DFT results

The reaction CoCp(CO)2 → Co(C5H5)(CO)* + CO (neutral ligand's displacement) on hydroxylated α-cristobalite SiO2(101) with 4.9 single silanols per nm² (1.63 nm² supercell) was studied in ωB97M-V//r²SCAN+rVV10 (remark: not checked against measurements), where its activation barrier (from the adsorbed state) equals 1.71 eV, its transition-state energy (relative to the separated reactants) equals 0.97 eV, its reverse barrier (from the adsorbed products) equals 0.14 eV and its overall barrier (largest rise from any state to a later one, desorption included) equals 1.71 eV. Within ωB97M-V//r²SCAN+rVV10, the reaction N-H* + MnCp2 → N-Mn(C5H5)* + CpH (first ligand exchange) on NH2/NH-terminated β-Si3N4(0001) (6.0 NH2 nm⁻², 6.0 NH nm⁻²) (1.50 nm² supercell) (remark: r2SCAN+rVV10 missed its lab check on barriers) is found to have an activation barrier (from the adsorbed state) of 1.45 eV, a transition-state energy (relative to the separated reactants) of 0.58 eV, a reverse barrier (from the adsorbed products) of 0.50 eV and an overall barrier (largest rise from any state to a later one, desorption included) of 1.45 eV.